Calculations on the (10$\bar{1}$1) facet of Mn$_4$Cu (space group No. 166) (4.2 Å thick) with GGA-PBE (remark: doubtful) yield a calculated band gap of 0.00 eV.
As measured, In2O3 (Ia-3) has an electron affinity of 4.5 eV. Calculations on the (0001) surface of corundum-type In2O3 (space group R-3c) (4.9 Å film) with GGA-PBE yield an electron affinity of 4.42 eV.
With GGA-PBEsol, we obtain for a neutral N vacancy (site 6 of 6) in In5AlN6 (space group P3m1) (36-atom cell) a calculated widest gap near the Fermi level of 0.290 eV and a calculated gap between filled and empty levels of 0.000 eV.
Calculations on a 2D form of InGaSSe (space group No. 160) (2-layer) with DFT-LDA (remark: doubtful) yield an electron affinity of 5.25 eV.